Computed values

| formula | symmetry | method | result |
|---|---|---|---|
| Ba10MnRu4O20 | I4/mmm | r2SCAN+U | formation energy -2.44 eV per atom |
| Sc4Mg3Hf | P4/mmm | r2SCAN meta-GGA | states at Fermi level with spin-orbit coupling 0.82 per eV per atom; cohesive energy with spin-orbit coupling 3.42 eV/atom |
| SrLa3Al8 | R3m | r2SCAN meta-GGA | interband ε2 (3 eV) 14; interband ε2 (5 eV) 7.4 |
| Ag3ZrCl7 | Cm | HSE06 hybrid DFT | theoretical band gap 3.50 eV |
| RbCr2SnO8 | C2/m | r2SCAN+U | electrons per atom (filled shells, Rb 4p) 6.0; band centre from the Fermi level (filled shells, Rb 4p) -10.37 eV; electrons per atom (filled shells, Cr 3d) 3.9; band centre from the Fermi level (filled shells, Cr 3d) -5.66 eV; electrons per atom (filled shells, Sn 5s) 0.6; band centre from the Fermi level (filled shells, Sn 5s) -8.86 eV |
| Ti6Ru5Rh | Immm | r2SCAN meta-GGA | volume 14.4 Å³ per atom |
| SnTaS4 | C2/m | r2SCAN+rVV10 | interband ε2 (0.5 eV) 5.7; interband ε2 (0.75 eV) 2.6; interband ε2 (1 eV) 4.5; interband ε2 (1.25 eV) 10; interband ε2 (1.5 eV) 8.9; interband ε2 (2 eV) 6.7 |
| Ba3MgRe2O9 | P-3m1 | HSE06 hybrid DFT | sizes of the largest moments within atomic spheres (Re) 0.79 μB; sizes of the largest moments within atomic spheres (O) 0.12 μB |
| Y4CPS2 | P2/m | r2SCAN meta-GGA | shear modulus 71.1 GPa; Young's modulus 172 GPa; Poisson ratio 0.21; density 4.66 g/cm³; hydrostatic bulk modulus 99.9 GPa; universal anisotropy index 0.27 |
| ScIrSb | F-43m | r2SCAN meta-GGA | volume 20.9 Å³ per atom |
| YMgSn | P-62m | r2SCAN meta-GGA | mean Bader charge (Y) 1.47 e; mean Bader charge (Mg) 1.41 e; mean Bader charge (Sn) -2.88 e |
| KAuI4 | P2_1/c | r2SCAN+rVV10 | bulk over shear modulus 2.71; longitudinal sound speed 2.04 km/s; transverse sound speed 1.02 km/s; mean sound speed 1.14 km/s; Debye temperature 100 K; minimum lattice thermal conductivity 0.20 W/(m K) |
| La3RhPd2In3 | P-62m | r2SCAN meta-GGA | plasma frequency 3.41 eV; rms Fermi velocity 4.01 ×10⁵ m/s; resistivity times mean free path 18.0 ×10⁻¹⁶ Ω m²; lowest plasma frequency 3.17 eV; highest plasma frequency 3.84 eV; resistivity times mean free path along best axis 14.3 ×10⁻¹⁶ Ω m² |
| FrRb2H3 | P-3m1 | r2SCAN+rVV10 | energy above hull 6 meV/atom; density 3.87 g/cm³; formation energy with spin-orbit coupling -0.257 eV/atom |
| Sr2U(SeH)Se4 | Cmc2_1 | r2SCAN+rVV10 | volume 26.0 Å³ per atom |
| FePd4In | C2/m | r2SCAN meta-GGA | mean Bader basin volume (Fe) 11.5 Å³; mean Bader basin volume (Pd) 16.5 Å³; mean Bader basin volume (In) 14.4 Å³ |
| Cu4AgZn2 | Immm | r2SCAN meta-GGA | interband ε2 (0.5 eV) 79; interband ε2 (0.75 eV) 51; interband ε2 (1 eV) 27; interband ε2 (1.25 eV) 15; interband ε2 (1.5 eV) 9.3; interband ε2 (2 eV) 8.5 |
| Mg3Ni7As4 | C2/m | r2SCAN meta-GGA | states at the Fermi level 0.54 per eV per atom |
| BaCuZn4 | C2/m | r2SCAN meta-GGA | mean Bader basin volume (Ba) 29.7 Å³; mean Bader basin volume (Cu) 14.9 Å³; mean Bader basin volume (Zn) 19.6 Å³ |
| HfZrZn17 | R3m | r2SCAN meta-GGA | absorption of a small sphere in water (400 to 700 nm) 8.9 μm²/μm³; absorption of a small sphere in water (700 to 1350 nm) 4.4 μm²/μm³ |
| NiSe2O5 | C2/c | r2SCAN+U | electrons per atom (filled shells, Ni 3d) 8.2; band centre from the valence band top (filled shells, Ni 3d) -2.58 eV; electrons per atom (filled shells, Se 4p) 2.0; band centre from the valence band top (filled shells, Se 4p) -5.07 eV; electrons per atom (filled shells, O 2p) 4.8; band centre from the valence band top (filled shells, O 2p) -3.11 eV |
| Ni6GaSb | P4/mmm | r2SCAN meta-GGA | log moment slope with log volume 4.72; hydrostatic bulk modulus 196 GPa |
| Ac3NpP2N8 | P-3m1 | r2SCAN meta-GGA | hole mass (in the ab plane) 0.54 m_e |
| Ba4Ir3Ag | Pm | r2SCAN meta-GGA | interband ε2 (3 eV) 12; interband ε2 (5 eV) 5.2 |
| La2CuAg | Pmc2_1 | r2SCAN meta-GGA | resistivity times mean free path along worst axis 39.7 ×10⁻¹⁶ Ω m² |
| V8AlGe2 | C2/m | r2SCAN meta-GGA | electrons per atom (filled shells, Ge 4p) 3.2; band centre from the Fermi level (filled shells, Ge 4p) -3.76 eV |
| Sc5TiRu6 | Cmmm | r2SCAN meta-GGA | colour CIELAB (L*) 73; colour CIELAB (a*) -3; colour CIELAB (b*) -2; colour CIELAB (C*) 4 |
| Pd3Ag8 | C2/m | r2SCAN meta-GGA | absorption of a small sphere in water (400 to 700 nm) 28 μm²/μm³; absorption of a small sphere in water (700 to 1350 nm) 5.2 μm²/μm³ |
| MnFe2AuN | P4/mmm | r2SCAN meta-GGA | interband ε2 (3 eV) 14; interband ε2 (5 eV) 11 |
| Na2Mn2USe6 | C2/m | r2SCAN+rVV10 | states at Fermi level with spin-orbit coupling 0.18 per eV per atom |
| Y8CoCu2 | C2/m | r2SCAN meta-GGA | magnetisation 0.038 T; spin polarisation at Fermi level 29 % |
| Fe9Ir3B4 | Pm | r2SCAN meta-GGA | mean Bader basin volume (Fe) 9.8 Å³; mean Bader basin volume (Ir) 16.6 Å³; mean Bader basin volume (B) 7.8 Å³ |